Calculated properties

Task: estimate the HSE06 result for B impurity on the Si site at the interface between C54-phase TiSi2(111) and Si(001) (areal density 1.12 × 10¹⁴ cm⁻²) (remark: another sort of site lies lower; a lone dopant may differ; an idealized interface; the same calculation in r2SCAN failed its lab check).
Answer: site energy w.r.t. the main interface site (substitutional, bulk-like Si) 1.42 eV, substitutional impurity energy in the third atomic plane of silicon, referenced to the principal interface site 0.59 eV, energy of the substitutional solute in the first atomic layer on the Si side, relative to the primary interface site 0.00 eV and substitutional impurity energy on the Si site in bulk C54-TiSi2, relative to the main interface site 1.99 eV

Task: estimate the r2SCAN result for W substituting for Ni at the NiGe(101)/Ge(111) interface (areal density 1.79 × 10¹⁴ cm⁻²) (remark: an idealized interface; this method failed its lab check).
Answer: site energy w.r.t. the main interface site (substitutional, bulk-like Ge) 2.70 eV, ΔE (substituting for Ni in NiGe atomic layer 2, relative to the main interface site) 0.00 eV and energy change on moving the impurity from the main interface site to the Ni site in the bulk of NiGe 0.61 eV

Task: estimate the r2SCAN result for Se_Si at the Er3Si5(11-21)/Si(001) interface (areal density 1.69 × 10¹⁴ cm⁻²) (remark: another sort of site lies lower; a lone dopant may differ; an idealized interface; this method failed its lab check).
Answer: energy relative to the main interface site (Si site, third atomic layer of Er3Si5) 0.23 eV and energy change on moving the impurity from the main interface site to the Si site in the bulk of Er3Si5 0.00 eV

Q: What does HSE06 give for the Li interstitial at the interface between Ge and the Si(110) substrate (areal density 1.59 × 10¹⁴ cm⁻²)?
A: The ΔE (interstitial in Si bulk minus main interface site) is 0.08 eV, the energy of an interstitial at the interface relative to the main interface site is 0.00 eV and the ΔE (interstitial in Ge bulk minus main interface site) is -0.02 eV.

Q: What does r2SCAN give for In_Si at the TiSi(101)/Si(001) interface (areal density 1.69 × 10¹⁴ cm⁻²) (remark: an idealized interface; this method failed its lab check)?
A: The energy change on moving the impurity from the main interface site to the Si site in the bulk of TiSi is 1.69 eV.

Q: What does HSE06 give for Cu as an interstitial at the interface of CoSi2(001) on Si(001), sevenfold (1.69×10¹⁴ per cm²) (remark: another sort of site lies lower; the contact is strongly strained; a lone dopant may differ; an idealized interface; the same calculation in r2SCAN failed its lab check)?
A: The ΔE (interstitial in Si bulk minus main interface site) is 2.02 eV, the energy of an interstitial at the interface relative to the main interface site is 0.00 eV, the total energy with the impurity replacing Co in the first atomic layer of CoSi2 minus that with it at the main interface site is -0.26 eV and the ΔE (interstitial in CoSi2 interior minus main interface site) is 1.33 eV.

Task: estimate the r2SCAN result for P_Ge at the TiGe2(010)/Ge(001) interface (areal density 1.24 × 10¹⁴ cm⁻²) (remark: the contact is strongly strained; an idealized interface; this method failed its lab check).
Answer: site energy w.r.t. the main interface site (substitutional, bulk-like Ge) 1.45 eV, energy change on moving the dopant from the main interface site to the Ge lattice site in the seventh atomic layer on the Ge side 1.22 eV, substitutional impurity energy in the third atomic plane of germanium, referenced to the principal interface site 0.62 eV, energy of the substitutional solute in the first atomic layer on the Ge side, relative to the primary interface site 0.37 eV, total energy with the impurity replacing Ge in the first atomic layer of TiGe2 minus that with it at the main interface site 0.00 eV and ΔE (substituting for Ge in TiGe2 atomic layer 2, relative to the main interface site) 0.10 eV

Q: What does r2SCAN give for P_Si at the ScSi(010)/Si(001) interface (areal density 1.69 × 10¹⁴ cm⁻²) (remark: a lone dopant may differ; an idealized interface; this method failed its lab check)?
A: The site energy w.r.t. the main interface site (substitutional, bulk-like Si) is 1.54 eV, the energy change on moving the dopant from the main interface site to the Si lattice site in the seventh atomic layer on the Si side is 1.53 eV, the substitutional impurity energy in the third atomic plane of silicon, referenced to the principal interface site is 1.56 eV, the energy of the substitutional solute in the first atomic layer on the Si side, relative to the primary interface site is 0.00 eV, the energy relative to the main interface site (Si site, third atomic layer of ScSi) is 0.43 eV and the energy change on moving the impurity from the main interface site to the Si site in the bulk of ScSi is 0.34 eV.

Q: What does HSE06 give for S substituting for Ge or Si at the NiSi0.5Ge0.5(10-1)/Si0.5Ge0.5(111) interface (areal density 1.88 × 10¹⁴ cm⁻²) (remark: another sort of site lies lower; an idealized interface; the same calculation in r2SCAN failed its lab check)?
A: The energy change on moving the impurity from the main interface site to the Ge site in the bulk of Si0.5Ge0.5 is 3.08 eV, the energy relative to the main interface site (Ge site, third atomic layer of Si0.5Ge0.5) is 2.28 eV, the total energy with the impurity replacing Ge in the first atomic layer of NiSi0.5Ge0.5 minus that with it at the main interface site is 0.00 eV and the energy change on moving the impurity from the main interface site to the Ge site in the bulk of NiSi0.5Ge0.5 is 1.93 eV.

Task: estimate the r2SCAN result for Sn in place of Si at the interface of TiSi(001) on Si(111) (1.95×10¹⁴ per cm²) (remark: the contact is strongly strained; an idealized interface; this method failed its lab check).
Answer: site energy w.r.t. the main interface site (substitutional, bulk-like Si) 0.48 eV, substitutional dopant energy in the sixth silicon atomic layer from the interface, referenced to the primary interface site 0.46 eV, substitutional impurity energy in the third atomic plane of silicon, referenced to the principal interface site 0.41 eV, energy at the substitutional site in the second Si atomic layer relative to the main interface site 0.29 eV, energy of the substitutional solute in the first atomic layer on the Si side, relative to the primary interface site 0.00 eV and energy change on moving the impurity from the main interface site to the Si site in the bulk of TiSi 1.06 eV

Task: estimate the HSE06 result for F as an interstitial at the interface of Er3Si5(0001) on Si(111) (1.3×10¹⁴ per cm²) (remark: an idealized interface; the same calculation in r2SCAN failed its lab check).
Answer: ΔE (interstitial in Si bulk minus main interface site) 3.49 eV, energy of an interstitial at the interface relative to the main interface site 0.00 eV and ΔE (interstitial in Er3Si5 interior minus main interface site) 1.12 eV

Q: What does r2SCAN give for Ge substituting for Al or Ga at the Al0.5Ga0.5As/GaAs(001) interface (areal density 1.56 × 10¹⁴ cm⁻²)?
A: The energy change on moving the impurity from the main interface site to the Al site in the bulk of Al0.5Ga0.5As is 0.08 eV and the energy change on moving the impurity from the main interface site to the Ga site in the bulk of Al0.5Ga0.5As is -0.02 eV.

Q: What does r2SCAN give for N in place of Si at the interface of MoSi2(110) on Si(111) (1.95×10¹⁴ per cm²) (remark: another sort of site lies lower; the contact is strongly strained; an idealized interface; this method failed its lab check)?
A: The site energy w.r.t. the main interface site (substitutional, bulk-like Si) is 1.59 eV, the ΔE (interstitial in Si bulk minus main interface site) is 1.33 eV, the substitutional dopant energy in the sixth silicon atomic layer from the interface, referenced to the primary interface site is 1.52 eV, the substitutional impurity energy in the third atomic plane of silicon, referenced to the principal interface site is 1.41 eV, the energy of the substitutional solute in the first atomic layer on the Si side, relative to the primary interface site is 1.43 eV and the total energy with the impurity replacing Si in the first atomic layer of MoSi2 minus that with it at the main interface site is 0.00 eV.

Task: estimate the r2SCAN result for Be in place of Al or Ga at the interface of Al0.5Ga0.5As on GaAs(001) (1.56×10¹⁴ per cm²).
Answer: energy change on moving the impurity from the main interface site to the Ga site in the bulk of GaAs -0.03 eV, energy with respect to the principal interfacial site when replacing Ga in the eighth atomic plane of GaAs -0.03 eV, energy to move the impurity from the main interface site to the Ga site in the fourth atomic layer of GaAs 0.00 eV, ΔE (substituting for Ga in GaAs atomic layer 2, relative to the main interface site) 0.04 eV, total energy with the impurity replacing Ga in the first atomic layer of Al0.5Ga0.5As minus that with it at the main interface site 0.08 eV and total energy with the impurity replacing Al in the first atomic layer of Al0.5Ga0.5As minus that with it at the main interface site 0.06 eV

Task: estimate the r2SCAN result for Bi_Si at the PtSi(110)/Si(111) interface (areal density 1.3 × 10¹⁴ cm⁻²) (remark: an idealized interface; this method failed its lab check).
Answer: site energy w.r.t. the main interface site (substitutional, bulk-like Si) 1.46 eV, substitutional dopant energy in the sixth silicon atomic layer from the interface, referenced to the primary interface site 1.36 eV, substitutional impurity energy in the third atomic plane of silicon, referenced to the principal interface site 1.08 eV, energy of the substitutional solute in the first atomic layer on the Si side, relative to the primary interface site 0.65 eV, total energy with the impurity replacing Si in the first atomic layer of PtSi minus that with it at the main interface site 0.00 eV and energy change on moving the impurity from the main interface site to the Si site in the bulk of PtSi 2.07 eV

Task: estimate the r2SCAN result for Se replacing As at the interface between Al0.5Ga0.5As and the GaAs(001) substrate (areal density 1.56 × 10¹⁴ cm⁻²).
Answer: energy change on moving the impurity from the main interface site to the As site in the bulk of GaAs 0.07 eV, E(As site, 7th GaAs atomic layer) − E(main interface site) 0.07 eV, energy relative to the main interface site (As site, third atomic layer of GaAs) 0.08 eV, total energy with the impurity replacing As in the first atomic layer of GaAs minus that with it at the main interface site 0.04 eV, ΔE (substituting for As in Al0.5Ga0.5As atomic layer 2, relative to the main interface site) 0.00 eV and energy change on moving the impurity from the main interface site to the As site in the bulk of Al0.5Ga0.5As -0.02 eV

Task: estimate the r2SCAN result for As_Si at the TiSi(001)/Si(111) interface (areal density 1.95 × 10¹⁴ cm⁻²) (remark: the contact is strongly strained; an idealized interface; this method failed its lab check).
Answer: ΔE (substituting for Si in TiSi atomic layer 2, relative to the main interface site) 0.60 eV and energy change on moving the impurity from the main interface site to the Si site in the bulk of TiSi 0.71 eV

Q: What does r2SCAN give for La in place of Co at the interface of CoSi2(001) on Si0.5Ge0.5(001) (1.62×10¹⁴ per cm²) (remark: another sort of site lies lower; the contact is strongly strained; a lone dopant may differ; an idealized interface; this method failed its lab check)?
A: The E(X_Ge, interface) − E(X, main interface site) is -1.14 eV, the E(X_Co, interface) − E(X, main interface site) is 0.00 eV, the energy relative to the main interface site (Co site, third atomic layer of CoSi2) is 2.96 eV, the energy change on moving the impurity from the main interface site to the Co site in the bulk of CoSi2 is 2.98 eV and the energy change on moving the impurity from the main interface site to the Si site in the bulk of CoSi2 is 2.86 eV.

Q: What does r2SCAN give for N_Si at the TiSi(101)/Si(001) interface (areal density 1.69 × 10¹⁴ cm⁻²) (remark: another sort of site lies lower; a lone dopant may differ; an idealized interface; this method failed its lab check)?
A: The site energy w.r.t. the main interface site (substitutional, bulk-like Si) is 1.64 eV, the ΔE (interstitial in Si bulk minus main interface site) is 1.49 eV, the energy change on moving the dopant from the main interface site to the Si lattice site in the seventh atomic layer on the Si side is 1.58 eV, the substitutional impurity energy in the third atomic plane of silicon, referenced to the principal interface site is 0.75 eV, the energy of the substitutional solute in the first atomic layer on the Si side, relative to the primary interface site is 0.38 eV and the energy of an interstitial at the interface relative to the main interface site is -0.13 eV.

Q: What does r2SCAN give for Bi substituting for Ge or Si at the CoSi2(001)/Si0.5Ge0.5(001) interface (areal density 1.62 × 10¹⁴ cm⁻²) (remark: the contact is strongly strained; a lone dopant may differ; an idealized interface; this method failed its lab check)?
A: The energy change on moving the impurity from the main interface site to the Si site in the bulk of Si0.5Ge0.5 is 0.75 eV, the energy change on moving the impurity from the main interface site to the Ge site in the bulk of Si0.5Ge0.5 is 0.71 eV, the E(Si site, 7th Si0.5Ge0.5 atomic layer) − E(main interface site) is 0.67 eV, the energy relative to the main interface site (Si site, third atomic layer of Si0.5Ge0.5) is 0.41 eV, the total energy with the impurity replacing Si in the first atomic layer of Si0.5Ge0.5 minus that with it at the main interface site is 0.15 eV and the total energy with the impurity replacing Ge in the first atomic layer of Si0.5Ge0.5 minus that with it at the main interface site is 0.12 eV.

Task: estimate the HSE06 result for W-for-Ti substitution at the TiN/In0.5Ga0.5As interface, TiN(001) ∥ In0.5Ga0.5As(001) (areal density 1.44 × 10¹⁴ cm⁻²) (remark: the contact is strongly strained; an idealized interface; the same calculation in r2SCAN failed its lab check on Si and Ge).
Answer: total energy with the impurity replacing Ti in the first atomic layer of TiN minus that with it at the main interface site 0.00 eV and energy change on moving the impurity from the main interface site to the Ti site in the bulk of TiN 0.47 eV

Task: estimate the r2SCAN result for Sn_Si at the WSi2(110)/Si(111) interface (areal density 1.95 × 10¹⁴ cm⁻²) (remark: the contact is strongly strained; an idealized interface; this method failed its lab check).
Answer: site energy w.r.t. the main interface site (substitutional, bulk-like Si) 0.30 eV, substitutional dopant energy in the sixth silicon atomic layer from the interface, referenced to the primary interface site 0.28 eV, substitutional impurity energy in the third atomic plane of silicon, referenced to the principal interface site 0.18 eV, energy at the substitutional site in the second Si atomic layer relative to the main interface site 0.00 eV, energy of the substitutional solute in the first atomic layer on the Si side, relative to the primary interface site 0.09 eV and energy change on moving the impurity from the main interface site to the Si site in the bulk of WSi2 2.45 eV

Task: estimate the r2SCAN result for B_Si at the A-type CoSi2/Si(111) interface (areal density 1.95 × 10¹⁴ cm⁻²) (remark: another sort of site lies lower; a nearly equal site gives another shift; the contact is strongly strained; a lone dopant may differ; an idealized interface; this method failed its lab check).
Answer: site energy w.r.t. the main interface site (substitutional, bulk-like Si) 0.47 eV, substitutional dopant energy in the sixth silicon atomic layer from the interface, referenced to the primary interface site 0.31 eV, substitutional impurity energy in the third atomic plane of silicon, referenced to the principal interface site 0.00 eV, energy at the substitutional site in the second Si atomic layer relative to the main interface site 0.01 eV, energy of the substitutional solute in the first atomic layer on the Si side, relative to the primary interface site 0.32 eV and total energy with the impurity replacing Si in the first atomic layer of CoSi2 minus that with it at the main interface site 0.74 eV

Task: estimate the r2SCAN result for the Si0.75Ge0.25/Si(110) heterostructure with an interfacial Ge or Si atom replaced by Te (areal density 1.19 × 10¹⁴ cm⁻²) (remark: the alloy is an ordered stand-in).
Answer: energy change on moving the impurity from the main interface site to the Ge site in the bulk of Si0.75Ge0.25 -0.01 eV and energy change on moving the impurity from the main interface site to the Si site in the bulk of Si0.75Ge0.25 0.09 eV

Q: What does r2SCAN give for Cd substituting for Al or Ga at the Al0.25Ga0.75N/GaN(0001) interface (areal density 2.85 × 10¹⁴ cm⁻²)?
A: The energy change on moving the impurity from the main interface site to the Ga site in the bulk of GaN is 0.02 eV, the ΔE vs. main interface site (replacing Ga, GaN atomic layer 5) is 0.02 eV, the energy relative to the main interface site (Ga site, third atomic layer of GaN) is 0.02 eV, the total energy with the impurity replacing Ga in the first atomic layer of GaN minus that with it at the main interface site is 0.00 eV, the ΔE (substituting for Ga in Al0.25Ga0.75N atomic layer 2, relative to the main interface site) is 0.01 eV and the energy change on moving the impurity from the main interface site to the Al site in the bulk of Al0.25Ga0.75N is 0.14 eV.

Q: What does r2SCAN give for substitutional Sb at the SiO2/Si(110) interface, Si site, graded interface model (areal density 1.59 × 10¹⁴ cm⁻²) (remark: another sort of site lies lower; a nearly equal site gives another shift; energies inside the oxide are probably several eV too high; an idealized interface; this method failed its lab check)?
A: The site energy w.r.t. the main interface site (substitutional, bulk-like Si) is 0.10 eV, the substitutional impurity energy in the fifth atomic plane of silicon, referenced to the principal interfacial site is 0.12 eV, the energy at the substitutional site in the second Si atomic layer relative to the main interface site is 0.00 eV, the energy of the substitutional solute in the first atomic layer on the Si side, relative to the primary interface site is 1.08 eV, the E(X_O, interface) − E(X, main interface site) is -0.12 eV and the energy change on moving the impurity from the main interface site to the O site in the bulk of SiO2 is 1.20 eV.

Q: What does r2SCAN give for Be in place of Ga at the interface of Pt(001) on GaN(0001) (1.42×10¹⁴ per cm²) (remark: a lone dopant may differ; an idealized interface; this method failed its lab check on Si and Ge)?
A: The energy change on moving the impurity from the main interface site to the Ga site in the bulk of GaN is 0.59 eV, the ΔE vs. main interface site (replacing Ga, GaN atomic layer 5) is 0.31 eV, the energy relative to the main interface site (Ga site, third atomic layer of GaN) is 0.13 eV and the total energy with the impurity replacing Ga in the first atomic layer of GaN minus that with it at the main interface site is 0.00 eV.

Task: estimate the HSE06 result for Se in place of Si at the interface of SiO2 on Si(001), rough model (1.69×10¹⁴ per cm²) (remark: another sort of site lies lower; energies inside the oxide are probably several eV too high; a lone dopant may differ; an idealized interface; this method failed its lab check).
Answer: site energy w.r.t. the main interface site (substitutional, bulk-like Si) 1.02 eV, energy at the substitutional site in the second Si atomic layer relative to the main interface site 0.00 eV, E(X_O, interface) − E(X, main interface site) -1.32 eV and energy change on moving the impurity from the main interface site to the Si site in the bulk of SiO2 7.93 eV

Task: estimate the HSE06 result for substitutional P at the SiO2/Si(001) interface, Si site, graded interface model (areal density 1.69 × 10¹⁴ cm⁻²) (remark: energies inside the oxide are probably several eV too high; an idealized interface; this method failed its lab check).
Answer: site energy w.r.t. the main interface site (substitutional, bulk-like Si) 0.16 eV, energy at the substitutional site in the second Si atomic layer relative to the main interface site 0.00 eV and energy change on moving the impurity from the main interface site to the Si site in the bulk of SiO2 4.64 eV

Task: estimate the HSE06 result for CoSi2(110)/Si(110) interface with Mo substituted for Co (areal density 1.59 × 10¹⁴ cm⁻²) (remark: another sort of site lies lower; the contact is strongly strained; an idealized interface; the same calculation in r2SCAN failed its lab check).
Answer: total energy with the impurity replacing Co in the first atomic layer of CoSi2 minus that with it at the main interface site 0.00 eV, energy of an interstitial at the interface relative to the main interface site -0.78 eV and energy change on moving the impurity from the main interface site to the Co site in the bulk of CoSi2 0.08 eV

Task: estimate the HSE06 result for O in place of As at the interface of AlAs on GaAs(001) (1.56×10¹⁴ per cm²) (remark: a nearly equal site gives another shift).
Answer: energy change on moving the impurity from the main interface site to the As site in the bulk of GaAs 1.02 eV, ΔE (substituting for As in AlAs atomic layer 2, relative to the main interface site) 0.00 eV and energy change on moving the impurity from the main interface site to the As site in the bulk of AlAs 0.03 eV

Task: estimate the r2SCAN result for Sn_Al, Sn_Ga or Sn_In at the In0.5Al0.5P/In0.5Ga0.5P(001) interface (areal density 1.55 × 10¹⁴ cm⁻²).
Answer: energy change on moving the impurity from the main interface site to the Ga site in the bulk of In0.5Ga0.5P -0.03 eV, energy with respect to the principal interfacial site when replacing In in the eighth atomic plane of In0.5Ga0.5P 0.04 eV, energy to move the impurity from the main interface site to the Ga site in the fourth atomic layer of In0.5Ga0.5P 0.00 eV, ΔE (substituting for Ga in In0.5Ga0.5P atomic layer 2, relative to the main interface site) 0.00 eV, total energy with the impurity replacing Al in the first atomic layer of In0.5Al0.5P minus that with it at the main interface site 0.04 eV and total energy with the impurity replacing In in the first atomic layer of In0.5Al0.5P minus that with it at the main interface site 0.02 eV